Formula & Case & Theory & Remark & Initial-state O 1s binding energy relative to the average for oxygen in the defect-free film [eV] & O 1s binding energy shift in the initial-state approximation, relative to the same atom without the defect [eV] \\
\hline
amorphous InGaZnO4 of low density (5.24 g/cm³) & O atom (bonded to 1 In, 1 Ga and 1 Zn; 3.10 Å from the defect) at interstitial H (charge +1; as a hydroxyl; nearest metals In at 2.6 Å, In at 2.7 Å, In at 2.7 Å, Zn at 2.7 Å and Zn at 3.6 Å) & r²SCAN & not checked against measurements; a learned potential made the glass; without the cell's charged background, about 0.2 eV higher per unit of positive charge; with the core hole its sign may differ & 0.61 & 0.16 \\